Simulation summary

| crystal | symmetry | case | theory | remark | result |
|---|---|---|---|---|---|
| orthorhombic CdP8N14 | Cmce, #64 | - | r2SCAN+rVV10 | - | atomic volume 10.9 Å^3/atom |
| orthorhombic Ba3SiO | Pnma, #62 | - | r2SCAN | - | shear modulus 22 GPa; Young's modulus (Y) 56 GPa |
| trigonal Al6Be8Mg3Si2N16 | P-3m1, #164 | - | HSE06 | - | min[E_CB2(k) − E_CB1(k)] for k near the CBM (HSE06, up to 5 eV) 0.14 eV |
| triclinic Ti7CaBa31SiN32 | P1, #1 | (010) slab | r2SCAN | may be polar | surface energy σ 0.69 J/m^2 |
| tetragonal HgAg2GeSe4 | I-4, #82 | (100) slab | r2SCAN+rVV10 | - | surface energy σ 0.43 J/m^2 |
| tetragonal BaO2 | - | - | DD-RSH-CAM with spin-orbit coupling | - | calculated energy band gap 5.63 eV |
| orthorhombic Al2N3H3 | Cmc2_1, #36 | native H interstitial (H_i) | the study of a defect in HSE06 (on r2SCAN's structures) | - | donor level below the CBM (HSE06) 1.26 eV; defect acceptor ionization energy E_A − E_V calculated with HSE06 3.65 eV; deepest defect transition level measured from the nearer of the VBM and CBM (HSE06) 1.26 eV |
| rock salt YTe | - | (100) slab | r2SCAN | - | workfunction 3.21 eV |
| monoclinic NbBiO4 | P2/c, #13 | Zr replacing Nb (Zr_Nb) | the study of a defect in HSE06 (with r2SCAN's lattice and size correction) | - | donor level below the CBM (HSE06) 3.28 eV; defect acceptor ionization energy E_A − E_V calculated with HSE06 0.07 eV; deepest defect transition level measured from the nearer of the VBM and CBM (HSE06) 0.07 eV |
| Sc2Ca3Si3O12 garnet | - | (100) slab | r2SCAN | may be polar | surface energy σ 1.82 J/m^2 |
| triclinic SrH2S4 | P-1, #2 | - | rev-vdW-DF2 | - | calculated energy band gap 1.49 eV |
| rhombohedral MgTlLiNaSbSe4 | R3m, #160 | - | r2SCAN | - | enthalpy of formation -0.94 eV/atom |
| monoclinic CoAg2GeO4 | Pc, #7 | - | r2SCAN+U | - | enthalpy of formation -1.11 eV/atom |
| Ba2SnTe4 | Ama2 | - | r2SCAN+rVV10 | - | mass per unit volume 5.34 g/cm3; signed distance to the hull of all other phases (positive above) 20 meV atom⁻¹; cohesive energy 3.86 eV/atom |
| rhombohedral Ge5O25As6 | R-3, #148 | (11-20) slab | band alignment in G0W0 (on r2SCAN's bands) | about 0.5 eV less on a face of like energy | ionization energy (G0W0) 12.11 eV; electron affinity χ of the lowest-energy surface from G_0W_0 6.00 eV |
| HfGe2F8 | P-1 | - | r2SCAN+rVV10 | - | enthalpy of formation -3.01 eV/atom |